With DD-PBE0, we obtain for the As$_{\mathrm{S}}$ defect (site 1 of 2) in SrB$_{2}$S$_{4}$ (P2/m, #10) (1-in-16 replacement) (remark: doubtful) a computed largest spacing between adjacent energy levels near the Fermi level of 1.660 eV.
With PBEsol, we obtain for LaBiO$_{3}$ (010) (P2$_{1}$/c, #14) (film thickness 9.5 Å) a computed direct gap E$_{g}$,dir of 2.682 eV.
Calculations on a (100) slab of PtK2RbO4 (I-4m2, No. 119) (6.3 Å film) with WC yield a N(E) within ~0.2 eV of E$_{F}$ of 1.606 states/eV per atom.
Calculations on NaAg2Cl3 (I4/mmm) with PBEsol yield a volume per atom of 21 Å³ per atom.
With BEEF-vdW, we obtain for Cd substituting for Al in LiAlO2 (I41/amd) (1 in 10) a substitution energy of 7.8 eV.
Calculations on Zr$_{3}$Ti$_{4}$As$_{4}$ (Immm, #71) with PBEsol yield a N(E) within ~0.4 eV of E$_{F}$ of 0.661 states/eV per atom, a VRH shear modulus G of 77.33 GPa, a Hill-averaged Young's modulus of 196.8 GPa and an isotropic Poisson ratio (VRH) of 0.273.
With N12, we obtain for a neutral V-on-Nb antisite in VTa3NbC5 (R3m) (40-atom cell, from the pure elements) (remark: doubtful: it includes the strain energy of another functional's geometry) an E$_{f}$ of 0.9 eV.
Calculations on Hg$_{2}$Zn$_{2}$S$_{3}$Se (010) (Cm, #8) (film thickness 8.0 Å) with WC (remark: doubtful: it includes the strain energy of another functional's geometry) yield a surface energy γ of 0.4 J m⁻².
Calculations on the In$_{\mathrm{Ga}}$ defect in Y$_{5}$Ru$_{2}$Ga (Fmmm, #69) (1-in-4 replacement) with N12 (remark: doubtful: it includes the strain energy of another functional's geometry) yield a substitution energy of 0.2 eV.
With PBEsol, we obtain for a neutral La vacancy in MgLa2CoC (P4/mmm) (30-atom cell, from the pure elements) an E$_{f}$ of 1.2 eV.
With r2SCAN+D3(BJ), we obtain for Bi$_{4}$STe$_{4}$Se (Cm, #8) an electron band mass of 0.15 mₑ.
Calculations on a (100) film of HfTiC2 (about 10 Å thick ({110} on the underlying cubic axes), with Cr for the outermost Ti) with HSE06 yield a computed band gap E$_{g}$ of 0.0 eV.
Calculations on the As$_{\mathrm{Ge}}$ defect in Y$_{8}$GaGe$_{3}$Te$_{4}$ (R$\bar{3}$m, #166) (1-in-6 replacement) with r²SCAN yield an a-axis lattice constant of 8.471 Å, a lattice parameter c of 21.41 Å, an avg. dopant–NN distance (6 neighbors) of 2.921 Å and a volumetric strain based on volume per atom of -0.190 %.
With HISS, we obtain for the Y$_{\mathrm{La}}$ defect in LaGe$_{2}$TaO$_{8}$ (I$\bar{4}$, #82) (1-in-4 replacement) a computed largest spacing between adjacent energy levels near the Fermi level of 5.763 eV and a computed occupied-unoccupied gap of 5.763 eV.
Calculations on InGa$_{2}$Sb$_{3}$ (C222$_{1}$, #20) with PBEsol yield a lowest zone-centre optic mode frequency (negative when imaginary) of 26.30 cm⁻¹.
Calculations on CsNa$_{2}$F$_{3}$ (Immm, #71) with PBEsol yield an electron band mass of 0.51 mₑ.